First-principles data

Q: What does r2SCAN give for hexagonal Ca$_2$Pd$_3$Ag [P6$_3$/mmc, #194]?
A: The real part of the dielectric function at 633 nm is -1.8 and the imaginary permittivity ε″ at 633 nm is 14.

Q: What does r²SCAN+rVV10 give for Y4AsTe3 [Cmmm]?
A: The real part of the dielectric function at 633 nm is 1.3 and the imaginary permittivity ε″ at 633 nm is 3.9.

Task: estimate the r2SCAN result for trigonal Sr$_3$RhTi$_2$O$_9$ [P$\bar{3}$m1, #164].
Answer: real part of the dielectric function at 633 nm 6.6 and imaginary permittivity ε″ at 633 nm 1.7

Task: estimate the r2SCAN result for La2Ni2Sn [C2/c].
Answer: real part of the dielectric function at 633 nm 2.4 and imaginary permittivity ε″ at 633 nm 22